DFT results

1. PtCu2Al4 (Cmmm): r²SCAN theoretical density 7.012 g/cm3, mean nearest-neighbour distance 2.519 Å, length of lattice vector a 6.072 Å, lattice constant b 8.181 Å, c-axis lattice parameter 4.100 Å, mean Pt-site bond distance (CN = 12) 2.686 Å
2. rock-salt stannous selenide (Fm-3m), -1.2% strain applied along the [110] axis: PBEsol theoretical density 6.275 g/cm3, mean nearest-neighbour distance 2.966 Å, distance from selenium to the closest atom in its first coordination shell 2.966 Å, maximum distance from Se to its first-shell neighbors 2.974 Å, average transverse strain 0.388 % [experiment: unstrained SnSe (Pnma): density 6.18 g/cm³ (theoretical (fully dense) density)]
3. Pb3GeO8 (P-4m2): r²SCAN theoretical density 7.796 g/cm3, mean nearest-neighbour distance 2.039 Å, length of lattice vector a 4.078 Å, c-axis lattice parameter 10.53 Å, mean Pb-site bond distance (CN = 6) 2.154 Å
4. ScAlRu2 (Fm-3m): r²SCAN theoretical density 7.694 g/cm3, mean nearest-neighbour distance 2.678 Å, length of lattice vector a 6.185 Å, mean interatomic distance between scandium and its 8 nearest neighbouring atoms 2.678 Å, mean interatomic distance between aluminum and its 8 nearest neighbouring atoms 2.678 Å
5. Sr3Al2As4 (C2/m): PBEsol theoretical density 4.409 g/cm3, mean nearest-neighbour distance 2.630 Å, length of lattice vector a 14.02 Å, lattice constant b 4.164 Å, c-axis lattice parameter 9.673 Å, angle β between the conventional lattice vectors a and c 124.7 deg [experiment: Sr3Al2As4 (monoclinic, C2/c): density 4.259 g/cm³ (200 K, from X-ray cell)]
6. Au2Mn (C2/m): r²SCAN theoretical density 14.85 g/cm3, mean nearest-neighbour distance 2.775 Å, mean interatomic distance between manganese and its 12 nearest neighbouring atoms 2.911 Å [experiment: Au2Mn (body-centred tetragonal, I4/mmm): density 15.33 g/cm³ (powder, Debye-Scherrer X-ray diffraction)]
7. Li2ThBr2I4 (C2/m): r²SCAN theoretical density 4.006 g/cm3, mean nearest-neighbour distance 2.736 Å, length of lattice vector a 13.54 Å, lattice constant b 8.331 Å, c-axis lattice parameter 7.197 Å, angle β between the conventional lattice vectors a and c 111.2 deg
8. Ti3PtZn2 (P-3m1): r²SCAN theoretical density 8.448 g/cm3, mean nearest-neighbour distance 2.667 Å, length of lattice vector a 4.451 Å, c-axis lattice parameter 5.377 Å, Ti-site bond distance averaged over the first neighbor shell 2.862 Å
9. HfZrInAl (P4mm): r²SCAN theoretical density 8.433 g/cm3, mean nearest-neighbour distance 2.969 Å, length of lattice vector a 3.054 Å, c-axis lattice parameter 8.687 Å, mean Zr-site bond distance (CN = 12) 3.071 Å
10. TaNb3BiN3 (Cm): r²SCAN theoretical density 9.757 g/cm3, mean nearest-neighbour distance 2.255 Å, length of lattice vector a 10.55 Å, lattice constant b 2.956 Å, c-axis lattice parameter 8.434 Å, angle β between the conventional lattice vectors a and c 113.1 deg
11. W3TeSe8 (R-3m): r2SCAN+rVV10 theoretical density 7.836 g/cm3, mean nearest-neighbour distance 2.572 Å, length of lattice vector a 7.196 Å, c-axis lattice parameter 18.58 Å, mean interatomic distance between tellurium and its 6 nearest neighbouring atoms 2.665 Å, mean interatomic distance between tungsten and its 6 nearest neighbouring atoms 2.569 Å
12. VNi2 (I4/mmm): r²SCAN theoretical density 8.256 g/cm3, mean nearest-neighbour distance 2.449 Å, mean interatomic distance between vanadium and its 10 nearest neighbouring atoms 2.472 Å
13. In3GaN2SbP (Cm): r²SCAN theoretical density 5.943 g/cm3, mean nearest-neighbour distance 2.215 Å, length of lattice vector a 14.26 Å, lattice constant b 3.910 Å, c-axis lattice parameter 6.735 Å, angle β between the conventional lattice vectors a and c 117.7 deg
14. PtGeSi (P4/nmm): r²SCAN theoretical density 9.594 g/cm3, mean nearest-neighbour distance 2.525 Å, length of lattice vector a 4.128 Å, c-axis lattice parameter 6.008 Å, mean Ge-site bond distance (CN = 10) 2.827 Å
15. BaRh2In (R-3m): r²SCAN theoretical density 7.338 g/cm3, mean nearest-neighbour distance 2.755 Å, length of lattice vector a 4.649 Å, c-axis lattice parameter 16.61 Å, mean In-site bond distance (CN = 6) 2.690 Å
16. MgCdNb2S7 (C2): HSE06 theoretical density 3.239 g/cm3, mean nearest-neighbour distance 2.346 Å, length of lattice vector a 7.767 Å, lattice constant b 11.35 Å, c-axis lattice parameter 6.415 Å, angle β between the conventional lattice vectors a and c 97.57 deg
17. Sc3CuAl3Ge2 (P-62m): r²SCAN theoretical density 4.561 g/cm3, mean nearest-neighbour distance 2.615 Å, length of lattice vector a 6.732 Å, c-axis lattice parameter 3.939 Å, mean Cu-site bond distance (CN = 9) 2.594 Å
18. Co3In2B2 (Cmmm): r²SCAN theoretical density 8.545 g/cm3, mean nearest-neighbour distance 2.238 Å, length of lattice vector a 3.005 Å, lattice constant b 19.27 Å, c-axis lattice parameter 2.873 Å, mean In-site bond distance (CN = 14) 2.880 Å
19. Hf2TiRu3Fe3Pb3 (Imm2): r²SCAN theoretical density 13.04 g/cm3, mean nearest-neighbour distance 2.718 Å, length of lattice vector a 4.481 Å, lattice constant b 13.44 Å, c-axis lattice parameter 6.336 Å, Pb-site bond distance averaged over the first neighbor shell 2.886 Å
20. TaVC2 (Pmmn): r²SCAN theoretical density 10.49 g/cm3, mean nearest-neighbour distance 2.121 Å, length of lattice vector a 3.065 Å, lattice constant b 4.332 Å, c-axis lattice parameter 6.101 Å, mean V-site bond distance (CN = 6) 2.141 Å
21. Al3InAsBi3 (Pmm2): r²SCAN theoretical density 5.982 g/cm3, mean nearest-neighbour distance 2.632 Å, length of lattice vector a 4.461 Å, lattice constant b 8.865 Å, c-axis lattice parameter 6.301 Å, mean interatomic distance between aluminum and its 4 nearest neighbouring atoms 2.707 Å
22. KBiSTe (R3m): PBEsol theoretical density 5.461 g/cm3, mean nearest-neighbour distance 3.001 Å, length of lattice vector a 4.288 Å, c-axis lattice parameter 23.36 Å, mean K-site bond distance (CN = 6) 3.340 Å
23. SnMoS2Te2 (P-6m2): r2SCAN+rVV10 theoretical density 6.165 g/cm3, mean nearest-neighbour distance 2.669 Å, length of lattice vector a 3.564 Å, c-axis lattice parameter 13.07 Å, mean Sn-site bond distance (CN = 6) 2.612 Å
24. CuBC4N4 (P-43m), -3% uniaxial strain along [001]: r²SCAN theoretical density 1.903 g/cm3, mean nearest-neighbour distance 1.273 Å, distance from boron to the closest atom in its first coordination shell 1.583 Å, maximum distance from B to its first-shell neighbors 1.583 Å, average transverse strain 1.382 % [experiment: unstrained CuBC4N4 (P-43m): density 1.94 g/cm³ (experimental density, not X-ray)]